Simulation summary

CeHgF6 [Fm-3m] by r2SCAN shifted to the HSE06 gap -> long-wavelength index of refraction 1.52, high-frequency relative permittivity 2.32, refractive index at 589 nm 1.55, constringence 25, photon energy at which the direct absorption coefficient reaches 1 μm⁻¹ 4.65 eV, calculated absorption onset relative to the band gap 0.46 eV
KPaGeO5 [C2/c] by r2SCAN shifted to the HSE06 gap -> long-wavelength index of refraction 1.78, high-frequency relative permittivity 3.16, refractive index at 589 nm 1.80, Δn(λ → ∞) 0.057, refractive-index anisotropy at 589 nm 0.060, constringence 43
C14H10Cu2N6O [Pc] by r2SCAN+rVV10 shifted to the HSE06 gap -> long-wavelength index of refraction 1.90, high-frequency relative permittivity 3.62, refractive index at 589 nm 2.16, Δn(λ → ∞) 0.371, refractive-index anisotropy at 589 nm 0.693, photon energy at which the direct absorption coefficient reaches 1 μm⁻¹ 2.21 eV
NaGdSiS4 [P21] by r2SCAN shifted to the HSE06 gap -> long-wavelength index of refraction 2.18, high-frequency relative permittivity 4.74, refractive index at 589 nm 2.26, Δn(λ → ∞) 0.084, refractive-index anisotropy at 589 nm 0.100, constringence 21
(NH4)2PtI6 [Fm-3m] by r2SCAN+rVV10 shifted to the HSE06 gap -> long-wavelength index of refraction 2.48, high-frequency relative permittivity 6.13, refractive index at 589 nm 3.21, photon energy at which the direct absorption coefficient reaches 1 μm⁻¹ 1.65 eV, calculated absorption onset relative to the band gap 0.73 eV, photon energy at which the direct absorption coefficient reaches 10 μm⁻¹ 2.03 eV
BiRhS [P213] by r2SCAN shifted to the HSE06 gap -> long-wavelength index of refraction 4.61, high-frequency relative permittivity 21.2, refractive index at 589 nm 4.77, photon energy at which the direct absorption coefficient reaches 1 μm⁻¹ 1.31 eV, calculated absorption onset relative to the band gap 0.37 eV, photon energy at which the direct absorption coefficient reaches 10 μm⁻¹ 1.35 eV
FeP3O11 [C2/c] by r2SCAN+U shifted to the HSE06 gap -> long-wavelength index of refraction 1.63, high-frequency relative permittivity 2.66, refractive index at 589 nm 1.65, Δn(λ → ∞) 0.114, refractive-index anisotropy at 589 nm 0.120, constringence 36
CaLaMgTaO6 [Pc] by r2SCAN shifted to the HSE06 gap -> long-wavelength index of refraction 1.99, high-frequency relative permittivity 3.98, refractive index at 589 nm 2.03, Δn(λ → ∞) 0.021, refractive-index anisotropy at 589 nm 0.023, constringence 40
K2NaAlSb2 [Ibam] by r2SCAN+rVV10 shifted to the HSE06 gap -> long-wavelength index of refraction 2.68, high-frequency relative permittivity 7.19, refractive index at 589 nm 3.31, Δn(λ → ∞) 0.164, refractive-index anisotropy at 589 nm 0.287, photon energy at which the direct absorption coefficient reaches 1 μm⁻¹ 2.10 eV
C6H6AgClN4O4 [P-1] by r2SCAN+rVV10 shifted to the HSE06 gap -> long-wavelength index of refraction 1.76, high-frequency relative permittivity 3.09, refractive index at 589 nm 1.79, Δn(λ → ∞) 0.294, refractive-index anisotropy at 589 nm 0.324, constringence 31
K3CeSc2S6 [C2/m] by r2SCAN shifted to the HSE06 gap -> long-wavelength index of refraction 2.05, high-frequency relative permittivity 4.22, refractive index at 589 nm 2.12, Δn(λ → ∞) 0.109, refractive-index anisotropy at 589 nm 0.130, photon energy at which the direct absorption coefficient reaches 1 μm⁻¹ 2.80 eV
MgCd2ZnO4 [Imma] by r2SCAN shifted to the HSE06 gap -> long-wavelength index of refraction 2.09, high-frequency relative permittivity 4.36, refractive index at 589 nm 2.17, Δn(λ → ∞) 0.012, refractive-index anisotropy at 589 nm 0.013, photon energy at which the direct absorption coefficient reaches 1 μm⁻¹ 3.23 eV